When ScPtIn [Pnma] is calculated with r2SCAN meta-GGA, the unscreened Drude plasma frequency ħω_p is 3.58 eV, the minimum Drude plasma frequency over polarization directions is 3.04 eV, the lowest plasmon frequency is 12.17 eV, the total solar absorptance of an opaque surface is 43 %, the visible light transmission (VLT) through a 10 nm film is 26 % and the width of the photon-energy range with hyperbolic dispersion is 0.00 eV. We ran r2SCAN meta-GGA on orthorhombic CuRb₂Cl₂F₂ [#71] and found that its net magnetic moment μ is 0.00 μ_B/atom. We ran r2SCAN meta-GGA on tetragonal Ti₅GaAs₂ (titanium gallium arsenide) [#140] and found that its 11 component of the elastic stiffness tensor in Voigt notation is 285 GPa, its 12 component of the elastic stiffness tensor in Voigt notation is 108 GPa, its 13 component of the elastic stiffness tensor in Voigt notation is 71.3 GPa, its 33 component of the elastic stiffness tensor in Voigt notation is 234 GPa, its 44 component of the elastic stiffness tensor in Voigt notation is 51.6 GPa and its 66 component of the elastic stiffness tensor in Voigt notation is 110 GPa. We ran r2SCAN meta-GGA on chalcopyrite BeSiN₂ [#122] and found that its 11 component of the elastic stiffness tensor in Voigt notation is 389 GPa, its 12 component of the elastic stiffness tensor in Voigt notation is 149 GPa, its 13 component of the elastic stiffness tensor in Voigt notation is 161 GPa, its 33 component of the elastic stiffness tensor in Voigt notation is 427 GPa, its 44 component of the elastic stiffness tensor in Voigt notation is 256 GPa and its 66 component of the elastic stiffness tensor in Voigt notation is 243 GPa. When monoclinic C₄H₁₄Br₂N₂ [#14] is calculated with r²SCAN+rVV10, the minimum hydrogen–nitrogen bond distance d_min is 1.03 Å, the minimum carbon–hydrogen bond distance d_min is 1.09 Å and the minimum hydrogen–bromine bond distance d_min is 2.33 Å. We ran r²SCAN+rVV10 on monoclinic Pt₂Ba₆PI₃ [#12] and found that its intraband plasma frequency is 1.21 eV, its square root of the mean-square Fermi velocity is 1.87 ×10⁵ m/s, its bulk resistivity × electron mean free path is 66.2 ×10⁻¹⁶ Ω m², its lowest plasma frequency ωp is 1.01 eV, its Drude plasma energy (maximum over directions) is 1.43 eV and its ρλ along the most favorable axis is 48.4 ×10⁻¹⁶ Ω m². When B6H10 [Cmc21] is calculated with r²SCAN+rVV10, the slope of Eg versus pressure is -193 meV/GPa, the calculated slope of Eg versus the natural logarithm of volume is 1.54 eV, the calculated direct-gap volume deformation potential aV is 1.54 eV and the bulk modulus under hydrostatic loading is 8.0 GPa. When CaNiCu11 [C2/m] is calculated with r2SCAN meta-GGA, the electric field gradient Vzz at Ca is -0.57 ×10²¹ V/m², the quadrupole asymmetry parameter for calcium is 0.51, the magnitude of CQ(Ca) is 0.560 MHz, the highest zero-field quadrupole resonance frequency of the Ca nuclei is 0.117 MHz, the electric field gradient Vzz at Ni is -2.48 ×10²¹ V/m² and the quadrupole asymmetry parameter for nickel is 0.83. We ran r²SCAN+rVV10 on monoclinic Sr₅PbSe₆ (strontium lead selenide) [#12] and found that its formation energy from the elements is -2.10 eV per atom. When cubic Ti₃TaN₄ (titanium tantalum nitride) [#221] is calculated with r2SCAN meta-GGA, the absorption cross section per particle volume (C_abs/V) for a small sphere immersed in water, 400 to 700 nm is 50 μm²/μm³ and the absorption cross section per particle volume (C_abs/V) for a small sphere immersed in water, 700 to 1350 nm is 0.97 μm²/μm³. We ran r²SCAN+U+rVV10 on monoclinic NaMgMnBr₅ (sodium magnesium manganese bromide) [#15] and found that its net magnetic moment μ is 0.00 μ_B/atom. When monoclinic Mo₂Ca₂Si₂C [#12] is calculated with r2SCAN meta-GGA, the formation energy from the elements is -0.34 eV per atom. We ran r²SCAN+rVV10 shifted to the HSE06 gap on monoclinic AcIn₂PuTe₄ (actinium indium plutonium telluride) [#10] and found that its refractive index n along [010] at λ = 589 nm is 3.20, its refractive index at 589 nm in a direction 6° from the a axis is 3.26 and its 589 nm index of refraction with vibration direction nearly normal to (001) is 3.37. When cubic intermetallic HoPt₃ [#221] is calculated with r2SCAN meta-GGA, the absorption cross section per particle volume (C_abs/V) for a small sphere immersed in water, 400 to 700 nm is 7.7 μm²/μm³ and the absorption cross section per particle volume (C_abs/V) for a small sphere immersed in water, 700 to 1350 nm is 5.8 μm²/μm³. We ran r2SCAN meta-GGA on orthorhombic Sc₃InO (scandium indium oxide) [#63] and found that its absorption cross section per particle volume (C_abs/V) for a small sphere immersed in water, 400 to 700 nm is 20 μm²/μm³ and its absorption cross section per particle volume (C_abs/V) for a small sphere immersed in water, 700 to 1350 nm is 7.8 μm²/μm³. We ran r2SCAN meta-GGA on Mg2AuGa2 [C2/m] and found that its reflectance dip wavelength is 630 nm and its reflectance at the dip is 64 %. We ran HSE06 hybrid DFT on monoclinic Rb₅US₆ (rubidium uranium sulfide) [#12] and found that its max abs(m) in U atomic spheres is 0.27 μB and its max abs(m) in S atomic spheres is 0.23 μB. When Ta2Te [C2/m] is calculated with r2SCAN meta-GGA, the tantalum 5d occupation number per atom is 4.1, the Ta 5d-band center vs. EF (occupied states) is -2.44 eV, the tellurium 5s occupation number per atom is 1.7, the Te 5s-band center vs. EF (occupied states) is -12.92 eV, the tellurium 5p occupation number per atom is 4.1 and the Te 5p-band center vs. EF (occupied states) is -4.86 eV. When Zr3TiZn2 [Cmmm] is calculated with r2SCAN meta-GGA, the electric field gradient Vzz at Ti is 1.86 ×10²¹ V/m², the quadrupole asymmetry parameter for titanium is 0.87, the magnitude of CQ(Ti) is 11.1 MHz, the highest zero-field quadrupole resonance frequency of the Ti nuclei is 2.19 MHz, the electric field gradient Vzz at Zn is 1.48 ×10²¹ V/m² and the quadrupole asymmetry parameter for zinc is 0.57. We ran r²SCAN+rVV10 shifted to the HSE06 gap on orthorhombic intermetallic Cs₂KInBi₂ [#72] and found that its long-wavelength refractive index is 3.00, its electronic dielectric constant is 9.01, its n at 589 nm is 3.45, its long-wavelength Δn is 0.222, its optical birefringence at 589 nm is 0.623 and its threshold energy for direct absorption of 1 per micrometer is 1.03 eV. When rhombohedral Sc₅PTe₄ [#166] is calculated with r2SCAN meta-GGA, the electric field gradient Vzz at P is -0.23 ×10²¹ V/m² and the quadrupole asymmetry parameter for phosphorus is 0.00. When V3WMo4 [P4/mmm] is calculated with r2SCAN meta-GGA, the absorption cross section per particle volume (C_abs/V) for a small sphere immersed in water, 400 to 700 nm is 10 μm²/μm³ and the absorption cross section per particle volume (C_abs/V) for a small sphere immersed in water, 700 to 1350 nm is 3.9 μm²/μm³. When anti-CdCl2-type Cs₂O is calculated with HSE06 hybrid DFT, the calculated electronic band gap is 2.27 eV. Experiment gives it a band gap of 2.0 eV (n-type). We ran r²SCAN shifted to the HSE06 gap on Nd7O5(SeO3)4Cl3 [P-1] (remark: 4f levels left out) and found that its threshold energy for direct absorption of 1 per micrometer is 5.53 eV, its calculated E_onset − Eg is 0.13 eV, its threshold energy for direct absorption of 10 per micrometer is 6.02 eV, its coefficient of direct absorption for 589 nm light is 0.00 per μm and its ideal solar conversion efficiency of a 0.5 micron thick PV cell without phonon-assisted absorption is 0.0 %.